DFT results

r2SCAN meta-GGA run on Mo at the bcc W Σ9 (114)[1-10] symmetric tilt GB, W substitutional site, 1.4 Å off the boundary plane, 1 solute/0.85 nm² (remark: this method missed its lab check) finished: segregation energy ΔE_seg from a bulk W substitutional site (negative if bound) = -0.08 eV